Calculated properties

| compound | case | method | remark | result |
|---|---|---|---|---|
| Si2H6 adsorbed on Si-terminated Mo3Si(110) precovered with 3.7 PF3 per nm² | 1.35 nm² cell | RPBE//rev-vdW-DF2 | the same calculation in rev-vdW-DF2 missed its lab check on clean surfaces; the layer rearranges into a higher form than its reference, and a lower one may exist | chemisorption or physisorption energy (negative if bound) 0.28 eV |
| (CH₃)₃CNH₂ adsorbed on Mo(110) with a precoverage of 10.7 NH nm⁻² | cell cross-section 1.12 nm^2 | RPBE//rev-vdW-DF2 | the same calculation in rev-vdW-DF2 missed its lab check on clean surfaces | chemisorption or physisorption energy (negative if bound) 0.45 eV; ΔΔE_ads vs. clean surface (positive = weaker binding) 0.81 eV |
| ScCp2Cl adsorbed on Al/Sc-terminated Al3Sc(111) precovered with 10.3 Sc per nm² | 2.03 nm² cell | rev-vdW-DF2 | this method missed its lab check on clean surfaces; the program warned about an electronic state; an adsorbed state may be short-lived; it may split as it lands | chemisorption or physisorption energy (negative if bound) -3.31 eV |
| CO2 adsorbed on Si-terminated tetragonal WSi2(112) precovered with 12.9 O per nm² | 1.24 nm² cell | RPBE//rev-vdW-DF2 | the same calculation in rev-vdW-DF2 missed its lab check on clean surfaces; the surface itself rearranges; the layer rearranges into a higher form than its reference, and a lower one may exist; may include a further rebuilding of the surface | chemisorption or physisorption energy (negative if bound) 0.12 eV; ΔΔE_ads vs. clean surface (positive = weaker binding) 0.36 eV |
| GeH4 adsorbed on Ge(100)-(2×1), with one OH and one H on each dimer, and every OH on the same side of the row | coverage 0.78 per nm², intact | rev-vdW-DF2//r2SCAN+rVV10 | not checked against measurements | E_slab+ads − E_slab − E_ads,free -0.26 eV |
| Si3H8 adsorbed on Ni-terminated δ-Ni2Si(100) (axes b < a < c) precovered with 2.9 CH2CHCH2 per nm² | 1.05 nm² cell | rev-vdW-DF2 | this method missed its lab check on clean surfaces; the layer rearranges into a higher form than its reference, and a lower one may exist; an adsorbate has partly split; it may split as it lands | chemisorption or physisorption energy (negative if bound) -2.13 eV; ΔΔE_ads vs. clean surface (positive = weaker binding) 1.37 eV |
| TiI₄ adsorbed on an aluminum-terminated Al₃Ti(110) slab precovered with 17.9 titanium atoms per nm² | cell cross-section 1.4 nm^2 | rev-vdW-DF2 | this method missed its lab check on clean surfaces; the program warned about an electronic state; it may split as it lands | chemisorption or physisorption energy (negative if bound) -7.10 eV; ΔΔE_ads vs. clean surface (positive = weaker binding) -4.66 eV |
| Al(CH3CH(CH2)CH3)3 adsorbed on Al/Ni-terminated NiAl(110) precovered with 1.8 acac per nm² | 1.64 nm² cell, acac: acetylacetonate | RPBE//rev-vdW-DF2 | the same calculation in rev-vdW-DF2 missed its lab check on clean surfaces | chemisorption or physisorption energy (negative if bound) 1.82 eV |
| Ru(acac)3 adsorbed on amorphous HfO2 with 6.7 OH per nm² | associative (non-dissociative) adsorption at 0.42 nm⁻² | r2SCAN+rVV10 | not checked against measurements; partly dissociated, with a bond stretched by over 18%; one small patch, and a learned potential made the glass | E_slab+ads − E_slab − E_ads,free -1.72 eV |
| adsorbed CF₄ on Ir(100) | - | r2SCAN+rVV10//rev-vdW-DF2 | the same calculation in rev-vdW-DF2 missed its lab check | chemisorption or physisorption energy (negative if bound) -0.24 eV; reaction energy to form it from the gases HF, CH₄ and H₂ 2.29 eV |
| AlH₂(CH₃) adsorbed on RuAl(110) exposing both Al and Ru atoms | - | RPBE//rev-vdW-DF2 | the same calculation in rev-vdW-DF2 missed its lab check; a bond is so stretched that an adsorbate may be little more than its pieces | chemisorption or physisorption energy (negative if bound) -3.37 eV; formation energy, ΔE_form, using solid Al, CH₄ gas and H₂ gas as references -1.82 eV |
| Al(C2H5)2(EtCp) adsorbed on Al-terminated Ni2Al3(10-11) | - | RPBE//rev-vdW-DF2 | the same calculation in rev-vdW-DF2 missed its lab check; an adsorbate's ring lies on the surface, and has nearly left its metal | chemisorption or physisorption energy (negative if bound) -0.51 eV; formation energy, ΔE_form, using solid Al, CH₄ gas and H₂ gas as references 10.74 eV |
| atomic I adsorbed on Al/Rh-terminated RhAl(110) precovered with 4.9 I per nm² | cell cross-section 1.01 nm^2 | optB88-vdW//rev-vdW-DF2 | the same calculation in rev-vdW-DF2 missed its lab check on clean surfaces | chemisorption or physisorption energy (negative if bound) -2.22 eV; ΔΔE_ads vs. clean surface (positive = weaker binding) 0.84 eV |
| SiH3(NMe2) adsorbed on AlN(10-10), with one OH on each top Al and one H on each top N | coverage 1.08 per nm², intact | HSE06-D3//r2SCAN+rVV10 | not checked against measurements; the surface is metastable, as it has a lower form | E_slab+ads − E_slab − E_ads,free -0.60 eV |
| CoCp2 adsorbed on hydroxylated bixbyite Y2O3(111), with 3.1 bridging OH per nm² | associative (non-dissociative) adsorption at 0.52 nm⁻² | rev-vdW-DF2//r2SCAN+rVV10 | not checked against measurements | E_slab+ads − E_slab − E_ads,free -0.76 eV |
| W(NtBu)2(NMe2)2 adsorbed on bare β-Si3N4(0001) | associative (non-dissociative) adsorption at 0.67 nm⁻² | rev-vdW-DF2//r2SCAN+rVV10 | not checked against measurements; partly dissociated, with a bond stretched by over 18%; the surface is metastable, as it has a lower form | E_slab+ads − E_slab − E_ads,free -5.14 eV |